Calculated properties

Compound	Space group	Theory	K0 [GPa]
cubic Mg4Al6OS12	I-43m	r2SCAN	59
orthorhombic Ra2GeO4	Pnma	r2SCAN	67
monoclinic Ta8SeS	P2_1/m	r2SCAN	120
tetragonal Ti6Al4Bi	P4/nmm	r2SCAN	109
Li13Zn11N12	P3m1	r2SCAN	123
LaY3N4	Pmn21	r2SCAN	121
Sc7IrMo8O32	P2	r2SCAN+U	180
tetragonal KHfTa16Bi2	P4mm	r2SCAN+rVV10	127